First-principles data

Formula; Space group; System; Functional; Remark; E_form [eV/atom]
ordered Ga0.25Al0.75As0.75Sb0.25; Amm2; -; HSE06 hybrid DFT; -; -0.47
Mo2ZrSiC4; P3m1; -; AM05; doubtful: it includes the strain energy of another functional's geometry; 0.13
NiMoTi2; P4/mmm; -; DFT-LDA; doubtful: it includes the strain energy of another functional's geometry; -0.28
ZrCu2S3; P2_1/m; 2D sheet, 1 layer; MACE-MPA-0+D3(BJ) (machine-learned potential); -; -0.73
AlSc3O6; Cmc2_1; -; r2SCAN meta-GGA; -; -3.66
RhAsP; P21; -; rSCAN; doubtful: it includes the strain energy of another functional's geometry; -0.63
Zn6Pt3Ba2; P-62m; -; HSE06 hybrid DFT; doubtful: it includes the strain energy of another functional's geometry; -0.51
Al3PdMg3Ge2; P-62m; -; MS-PBEl; doubtful: it includes the strain energy of another functional's geometry; -0.39